formula  symmetry  case  functional  remark  result
the gas-phase protolysis MoO2Br2 + HI → MoO2BrI + HBr  -  -  PBE0-D3(BJ)//ωB97X-D3(BJ)  the same calculation in ωB97M-V missed its lab check on transition metals' reaction enthalpies  enthalpy change from reactants to products at 298 K 2.2 kJ mol⁻¹
gaseous B(CF3)3  -  name: tris(trifluoromethyl)borane  binary-encounter-Bethe (BEB) theory on Hartree-Fock orbitals with an ωB97M-V threshold  not checked against measurements; its ionization threshold is unsure  electron-impact total ionization cross section (TICS) at 15 eV 0.130 Å²; electron-impact total ionization cross section (TICS) at 20 eV 0.739 Å²; electron-impact total ionization cross section (TICS) at 30 eV 4.32 Å²; electron-impact total ionization cross section (TICS) at 50 eV 9.34 Å²; electron-impact total ionization cross section (TICS) at 70 eV 11.8 Å²; electron-impact total ionization cross section (TICS) at 100 eV 13.1 Å²
the aqueous cleavage of the Si-O bond of SiH3-OSiH3 (a cluster model of hydrogen silsesquioxane) by OH⁻  -  3 further explicit waters, etchant at 1 mol/L, associative path  DLPNO-CCSD(T)/CBS//B3LYP-D4 plus ωB97M-V/SMD solvation  this method missed its lab check  reactant-complex free energy at 25 °C, referenced to the free reactants 39.1 kJ mol⁻¹; ΔG(separated reactants → intermediate adduct) at 25 °C 7.5 kJ mol⁻¹; free energy of the second transition state (Si–O bond breaking) relative to the isolated reactants at 25 °C 25.4 kJ mol⁻¹; Gibbs free energy of the product complex relative to the separated reactants at 25 °C -5.7 kJ mol⁻¹
CO adsorbed on an amorphous Si2N2O surface terminated with 1.7 NH2, 3.4 OH and 3.4 NH groups per nm²  -  undissociated, 0.85 molecules/nm²  HSE06-D3//r2SCAN+rVV10  not checked against measurements; one small patch, and a learned potential made the glass; the surface is metastable, as it has a lower form; at best metastable, as a reacted form is lower in r2SCAN+rVV10  adsorption energy, defined as E(adsorbate/surface) − E(surface) − E(free adsorbate) -0.24 eV
oxidative addition reaction Co(CO)2(NO) + H2O → CoH(OH)(CO)2(NO) in the gas phase  -  -  ωB97X-D3(BJ)  spin-contaminated  Δ_rS(298 K, 1 bar) -141.1 J/(mol K); change in zero-point energy on reaction 1.1 kJ mol⁻¹
clean RuAl(110)  -  O atom (bonded to C, and to Ru of the surface; one of 3 alike) of intact adsorbed tricarbonyl(1,3-cyclohexadiene)ruthenium, adsorption density 1.00 nm⁻²  RPBE ΔSCF on r2SCAN+rVV10 geometries  its lab check passed, but had no case like this  O 1s binding energy (referenced to the Fermi level, calibrated to one measured line) 530.94 eV
gaseous TeH(NMe2)⁺  -  doublet, cation of: (dimethylamido)hydridotellurium  ωB97X-D3(BJ)  -  ZPVE 2.431 eV
m-HfO2(-111) fluorinated to 18.3 F atoms/nm²  -  one impact of a neutral 35 eV Ar atom, incident along the normal, aimed at a point 0.1 Å from the highest Hf atom, on a line that passes 0.54 Å from F 1.8 Å above the top and 0.10 Å from Hf at the top, slab at 0 K, depths below the host's highest atom, negative above it  r2SCAN molecular dynamics  one trajectory, not a mean  kinetic energy of the projectile at t = 1 fs 35.01 eV; kinetic energy of the projectile at t = 6 fs 34.85 eV; kinetic energy of the projectile at t = 11 fs 32.99 eV; kinetic energy of the projectile at t = 16.5 fs 22.10 eV; kinetic energy of the projectile at t = 19.1 fs 15.08 eV; kinetic energy of the projectile at t = 24.9 fs 9.29 eV
clean copper (111) surface  -  reaction HfCp(NMe2)3 → Hf(C5H5)(NMe2)2* + NMe2* (HfCp(NMe2)3 = (cyclopentadienyl)tris(dimethylamido)hafnium) at a full inhibitor layer of pyridine (bound by pyridine → C5H4N* + ½ H2; 4.7 per nm²), 1.48 nm² periodic slab, gas held at 10 Pa  transition-state theory on optB88-vdW//r2SCAN+rVV10  not checked against measurements; a surface atom is drawn up, over an unknown barrier; from a constrained structure, not a true saddle; with estimated vibrations  log10 of the first-order rate constant for reaction of the adsorbed species, in s⁻¹, at 250 °C -22.1
3C-SiC  F-43m  Fe on C's site, charge +2, 2 unpaired electrons, Fe relaxed off the site, like an interstitial beside a vacancy, no free-carrier scattering, 1e20 defects/cm³  PBEsol (partly with r2SCAN force constants) + T-matrix and Boltzmann transport  the same calculation in r2SCAN missed its lab check on dopants that give free carriers; the defect's scattering is probably a little low; leaves out scattering by the defect's spin or reorientation; from a small supercell, whose images affect the defect strongly; rough, as it relaxed to another structure than r2SCAN's; that move may be an artifact of one k-point; rough, as its distortion may be an artifact of one k-point; sensitive to a small gap between the defect's levels  average defect scattering rate of 2 THz phonons from the force-constant difference alone 1.1 ns⁻¹; average defect scattering rate of 3 THz phonons from the force-constant difference alone 9.7 ns⁻¹; average defect scattering rate of 4 THz phonons from the force-constant difference alone 100 ns⁻¹; average defect scattering rate of 6 THz phonons from the force-constant difference alone 130 ns⁻¹; average defect scattering rate of 8 THz phonons from the force-constant difference alone 170 ns⁻¹; average defect scattering rate of 12 THz phonons from the force-constant difference alone 170 ns⁻¹
amorphous InGaZnO_x (In/Ga/Zn molar ratio 3/1/2)  -  O atom (neighbours Ga at 1.82 Å (which has 4 O), Zn at 2.02 Å (4 O), In at 2.12 Å (5 O); 2.85 Å from the defect) at an O vacancy (charge +1; the missing O was bonded to 1 In, 1 Ga and 2 Zn; nearest metals Zn at 2.1 Å, Zn at 2.1 Å, In at 2.5 Å, Ga at 2.9 Å and Ga at 3.2 Å)  LAK on r2SCAN geometries  a learned potential made the glass; it may ionize in a larger cell; this form is never the stable one in HSE06  s-orbital spin population in the atom's PAW sphere 0.004 electrons; p component of the local spin magnetization in the PAW sphere 0.024 electrons
hexafluoroacetylacetone (enol) adsorbed on bare θ-TaN(0001), ending in Ta  -  coverage 1.12 per nm², intact  r2SCAN+rVV10  this method missed its lab check; the surface is metastable, as it has a lower form; at best metastable, as a reacted form is lower in r2SCAN+rVV10  adsorption energy, defined as E(adsorbate/surface) − E(surface) − E(free adsorbate) -4.94 eV
amorphous InGaZnO4 cooled from the melt at 270 K/ps  -  O atom (bonded to 1 In, 2 Ga and 1 Zn; 2.82 Å from the defect) at interstitial H (charge -1; as H on metal; nearest metals Ga at 1.6 Å, Zn at 2.5 Å, Zn at 2.8 Å, Ga at 3.1 Å and Ga at 3.2 Å)  HSE06 on r2SCAN geometries  such values missed their lab check; a learned potential made the glass; usually not the lowest form at this charge  ¹⁷O QCC (C_Q) -1.77 MHz
the reaction SiBr2Cl2* → SiBr2Cl* + Cl* on Si-terminated C49-TiSi2(021) (axes a < c < b)  -  -  harmonic transition-state theory on rev-vdW-DF2  this method missed its lab check on barriers  200 °C forward rate constant, log10(k/s⁻¹) 7.3; 300 °C forward rate constant, log10(k/s⁻¹) 8.2; 400 °C forward rate constant, log10(k/s⁻¹) 8.9; log10 of the reverse rate coefficient in s⁻¹ per surface site at 300 °C, for unit coverages of the reacting species -2.7; log10 of the reaction probability per gas-surface collision at 300 °C -5.6
vapor-phase SiH2Cl2 addition to WOCl4 producing W(SiH2ClO)Cl5  -  -  ωB97M-V//ωB97X-D3(BJ)  not checked against measurements  activation enthalpy ΔH‡ at 298 K for the singlet pathway from isolated reactants 92.2 kJ mol⁻¹
otherwise H-covered Si0.5Ge0.5(001)-2×1  -  reaction Si2H6(g) → SiH3* + SiH3* (dissociative adsorption) at the two atoms of one dimer (bare Si and bare Si), 2.46 nm² cell  r2SCAN+rVV10  one random arrangement of the alloy  Si–Si interatomic distance in the product geometry, shorter of the two new bonds 2.33 Å; final-state Si–Si bond length for the longer of the two newly formed bonds 2.34 Å
O loss from RhOF2⁺ to give RhF2⁺ in the gas phase  -  -  ωB97M-V//ωB97X-D3(BJ)  not checked against measurements; unsure, as CCSD(T) disagrees; a ground state's spin is unsure  ΔE of dissociation at 0 K 2.09 eV
cobalt monosilicide  No. 198  random substitution of silicon by phosphorus, 3.1 defects per 100 lattice sites, i.e. 6% of the Si sublattice  DFT (PBEsol)  -  shortest P–P distance 2.78 Å; shortest P–Si distance 2.70 Å; shortest P–Co distance 2.24 Å; shortest Si–Si distance 2.67 Å; shortest Si–Co distance 2.28 Å; shortest Co–Co distance 2.60 Å
rhodium  -  substitutional Sc atom  DFT (PBEsol)  this method missed its lab check  elastic dipole P, with P_ij = P δ_ij (positive for expansion of the host) 7.1 eV
wurtzite GaN alloyed with Ca and Ti at 4.17% and 4.17% of the cation sites, respectively  -  cell relaxed to zero stress, single Ga44Ca2Ti2N48 SQS, lowest-energy polarization inversion path found with no imposed uniformity, 48 f.u.  r2SCAN+rVV10  not checked against measurements  ferroelectric switching barrier 108.1 meV per formula unit
Pca2₁ ZrO2 with 3.12% Ca on cation sites, compensated by vacancies on 1.56% of O sites  -  (001) film, -1% biaxial strain, Zr31CaO63 SQS cell, homogeneous polarization switching via Pbcm with O crossing the cation planes  HSE06 on r2SCAN+rVV10 geometries  not checked against measurements  ferroelectric switching barrier 160.6 meV per formula unit
N_O defect in a-In-Ga-O (In/Ga = 3/1)  -  at an O site with original In–O bond lengths of 2.15, 2.16, 2.17 and 2.21 Å  DD-PBE0  a learned potential made the glass; not checked against measurements, and a related check on crystals missed; one site in one model; includes a lasting rearrangement of the glass  trap depth E_c − E_t (+1/-1) 1.39 eV; trap level E_t − E_v (+1/-1) 1.56 eV
appearance of Cl⁺ from gaseous SiCl(NCO) under electron impact (co-products: Si(NCO) + 2 e⁻)  -  -  r2SCAN-D4//ωB97X-D3(BJ)  not checked against measurements  reaction threshold energy from thermochemistry at 0 K 17.44 eV
amorphous SiOCN with 11% H (modelled as Si40O40N18C10H14)  -  one HCl molecule  r2SCAN on r2SCAN+rVV10 geometries  not checked against measurements; the glass is a bond-switching model; for the intact gas, which may also react with the glass  binding energy at the deepest site in the host (free gas as zero, negative if bound, median across 5 cells) -0.30 eV